## monoclinic HfO2 (space group P21/c), F on O's site next to Zr on Hf's site, in its lowest form at each charge
HSE results
remark: its two charges lie on unlike sites or axes; not checked against measurements
transition level above valence band (0/-1): 5.61 eV
pressure coefficient of the transition level's height above the valence band (0/-1): 11 meV/GPa
pressure coefficient of the transition level's depth below the conduction band (0/-1): -10 meV/GPa

## sinoite (Si2ON2), interstitial Zn
G₀W₀@r2SCAN + r2SCAN relaxation energies results
remark: a lower state may be missing; the host's gap may be too narrow; not converged with the cell's size; not checked against measurements
transition level above valence band (+1/0): 3.99 eV

## CdTe, interstitial Ru
HSE results
remark: a lower state may be missing; spin-orbit coupling matters here, and is left out; less sure for a partly filled d or f shell; this method missed its lab check
transition level above valence band (+1/0): 1.22 eV
transition level below conduction band (+1/0): 0.36 eV

## α-Al2O3, pair made of Zn incorporated on the Al sublattice and interstitial H, in its lowest form at each charge
HSE results
remark: not checked against measurements
transition level above valence band (+2/+1): 0.37 eV
pressure coefficient of the transition level's height above the valence band (+2/+1): -15 meV/GPa
pressure coefficient of the transition level's depth below the conduction band (+2/+1): 66 meV/GPa

## Si_Ga defect in a free-standing GaTe monolayer
r2SCAN+rVV10 results
remark: such values missed their lab check
transition level above valence band (+1/0): 1.38 eV
transition level below conduction band (+1/0): 0.46 eV
transition level relative to the vacuum level (+1/0): -4.15 eV
transition level above valence band (0/-1): 1.81 eV
transition level below conduction band (0/-1): 0.03 eV
transition level relative to the vacuum level (0/-1): -3.72 eV

## wurtzite GaN (space group P63mc), Li on Ga's site next to Sn on Ga's site, in its lowest form at each charge
r²SCAN results
remark: the spin is unsure; one charge would lose its carrier to a band; not checked against measurements
transition level above valence band (+1/0): -0.02 eV
pressure coefficient of the transition level's height above the valence band (+1/0): -2 meV/GPa
pressure coefficient of the transition level's depth below the conduction band (+1/0): 38 meV/GPa

## Si, pair made of a substitutional Sn dopant and interstitial Cl, net spin 0 μB at charge +1 and 1 μB at charge 0
HISS results
remark: the pair isn't bound at some charges; this method missed its lab check
transition level above valence band (+1/0): 1.37 eV
transition level below conduction band (+1/0): 0.05 eV

## an extra Ge atom in amorphous Ta2O5, mean over cells' lowest sites
r2SCAN+rVV10 on r2SCAN geometries results
remark: not checked against measurements; a learned potential made the glass; a charge between them is left out, as it didn't stay on the guest
transition level above valence band (+4/+2): 2.11 eV

## Ge, pair made of a substitutional Si dopant and interstitial H, net spin 0 μB at charge +1 and 1 μB at charge 0
HISS results
remark: one charge is never the lowest (negative U); this method missed its lab check
transition level above valence band (+1/0): 0.86 eV
transition level below conduction band (+1/0): 0.20 eV

## cubic diamond (C), interstitial B, net spin 0 μB at charge +1 and 1 μB at charge 0, in a metastable form at charge +1
r²SCAN results
remark: this method missed its lab check
transition level above valence band (+1/0): 0.71 eV
transition level below conduction band (+1/0): 3.65 eV

## zinc blende SiC, Sc incorporated on the Si sublattice, net spin 0 μB at charge +1 and 1 μB at charge 0
HSE results
remark: the spin is unsure; may be a broken-symmetry spin state
transition level above valence band (+1/0): 0.05 eV
transition level below conduction band (+1/0): 2.18 eV

## cubic TiSrO3, In incorporated on the Ti sublattice
HSE results
remark: the host's gap is unsure; set by a bond between the host's own atoms, which hardly bind the guest; not checked against measurements
transition level above valence band (+1/-1): 0.52 eV
transition level below conduction band (+1/-1): 2.81 eV

## ordered ZnSe0.25S0.75 (space group P-43m, no. 215), interstitial W, an ordered alloy
r2SCAN with HSE06 band edges results
remark: a lower state may be missing; spin-orbit coupling matters here, and is left out; less sure for a partly filled d or f shell; the host's gap may be too narrow
transition level above valence band (+2/+1): 1.70 eV
transition level below conduction band (+2/+1): 1.33 eV
transition level above valence band (+1/0): 2.45 eV
transition level below conduction band (+1/0): 0.59 eV
transition level above valence band (0/-1): 2.74 eV
transition level below conduction band (0/-1): 0.29 eV

## AlN, pair made of Zn incorporated on the Al sublattice and a vacant Al site, net spin 2 μB at charge -2 and 1 μB at charge -3, in a metastable form at charge -3
HSE results
remark: the pair isn't bound at some charges
transition level above valence band (-2/-3): 2.95 eV
transition level below conduction band (-2/-3): 2.64 eV

## α-quartz SiO2 (space group P3221), P on Si's site next to interstitial H, net spin 1 μB at charge +1 and 0 μB at charge 0, in a metastable form at charge 0
r²SCAN results
remark: it has rearranged away from the named sites; one charge is never the lowest (negative U); this method missed its lab check
transition level above valence band (+1/0): 1.96 eV
transition level below conduction band (+1/0): 4.64 eV

## rhombohedral AlLaO3, Sr incorporated on the La sublattice, net spin 1 μB at charge 0 and 0 μB at charge -1
HSE results
transition level above valence band (0/-1): 0.22 eV
transition level below conduction band (0/-1): 5.24 eV